Simulation summary

When Hf-site B (B_Hf) in monoclinic HfO2 (q = +3, B relaxed off-site to a vacancy–interstitial-like geometry, no electron–phonon scattering, isotropic average) is calculated with PBEsol (partly with r²SCAN force constants) + T-matrix and Boltzmann transport (remark: the same calculation in r2SCAN missed its lab check on dopants that give free carriers; the defect's scattering is probably a little low; the host's anharmonic force constants fit less well than usual), the lattice thermal conductivity at 300 K (1e17 defects/cm³) is 13.1 W/(m K), the lattice thermal conductivity at 300 K (1e18 defects/cm³) is 13.1 W/(m K), the lattice thermal conductivity at 300 K (1e19 defects/cm³) is 12.5 W/(m K), the lattice thermal conductivity at 300 K (1e20 defects/cm³) is 9.22 W/(m K) and the lattice thermal conductivity at 300 K (1e21 defects/cm³) is 4.18 W/(m K).